Calculated properties

Q: What does BEEF-vdW give for Ni<sub>8</sub>BC<sub>3</sub> in P422, no. 89?
A: The mean density of states in a window of roughly ±0.4 eV centred on E<sub>F</sub> is 0.588 states/eV per atom.

Q: What does mBEEF give for YScAlIn3Te6 in C2?
A: The mean density of states in a window of roughly ±0.4 eV centred on E<sub>F</sub> is 0.176 states/eV per atom and the energy of mixing ΔE<sub>mix</sub> (reference states: YSc<sub>2</sub>In<sub>3</sub>Te<sub>6</sub> and YAl<sub>2</sub>In<sub>3</sub>Te<sub>6</sub>, both in space group C2/m) is 6.599 meV/atom.

Q: What does vdW-DF3-opt2 give for Cu substituting for Au in NiAu2In in P4/mmm (1 in 16)?
A: The mean density of states in a window of roughly ±0.4 eV centred on E<sub>F</sub> is 0.470 states/eV per atom.

Q: What does WC give for a palladium-on-nickel substitution (site 2 of 3) in Mn<sub>2</sub>Pt<sub>3</sub>Ni<sub>5</sub> intermetallic in P4/mmm, no. 123 (doped with 20% palladium)?
A: The mean density of states in a window of roughly ±0.4 eV centred on E<sub>F</sub> is 1.200 states/eV per atom, the spin polarization near E<sub>F</sub> is -12.33 %, the total spin magnetic moment of the cell is 10.33 μ_B and the max. atomic spin moment m<sub>s</sub> is 3.665 μ_B.

Task: estimate the PBEsol result for a neutral hafnium-site vacancy (next to 8 Ru) in Hf<sub>3</sub>Ru<sub>2</sub>Ir intermetallic in P4/mmm, no. 123 (supercell of 24 atoms).
Answer: mean density of states in a window of roughly ±0.4 eV centred on E<sub>F</sub> 0.311 states/eV per atom

Task: estimate the HSE06 result for a lanthanum-on-strontium substitution in SrMgNiGa intermetallic in R3m, no. 160 (sublattice concentration 1/8).
Answer: mean density of states in a window of roughly ±0.4 eV centred on E<sub>F</sub> 0.519 states/eV per atom

Q: What does r²SCAN give for a silicon-on-gallium substitution in BaSrPd<sub>2</sub>Ga<sub>2</sub> intermetallic in P-3m1, no. 164 (sublattice concentration 1/8)?
A: The mean density of states in a window of roughly ±0.4 eV centred on E<sub>F</sub> is 0.710 states/eV per atom.

Q: What does WC give for neutral nitrogen at an interstitial site in Mg<sub>2</sub>RhIn<sub>3</sub> intermetallic in Pmma, no. 51 (supercell of 24 atoms)?
A: The mean density of states in a window of roughly ±0.4 eV centred on E<sub>F</sub> is 0.328 states/eV per atom.

Q: What does r2SCAN+D3(BJ)-ATM give for LaRhSiN in P4/nmm, no. 129?
A: The mean density of states in a window of roughly ±0.4 eV centred on E<sub>F</sub> is 0.332 states/eV per atom.

Task: estimate the SCAN+rVV10 result for NbMoSi (niobium molybdenum silicide) in Pnma, no. 62.
Answer: mean density of states in a window of roughly ±0.4 eV centred on E<sub>F</sub> 0.633 states/eV per atom

Q: What does r2SCAN+SOC give for a neutral bismuth antisite on the magnesium site (site 1 of 3) in Mg<sub>5</sub>Y<sub>6</sub>Bi intermetallic in Immm, no. 71 (supercell of 24 atoms)?
A: The mean density of states in a window of roughly ±0.4 eV centred on E<sub>F</sub> is 0.682 states/eV per atom.

Task: estimate the r2SCAN+SOC result for a niobium-on-tantalum substitution (site 5 of 5) in Ta<sub>5</sub>C<sub>2</sub>N<sub>3</sub> in Cm, no. 8 (sublattice concentration 1/15).
Answer: mean density of states in a window of roughly ±0.4 eV centred on E<sub>F</sub> 0.448 states/eV per atom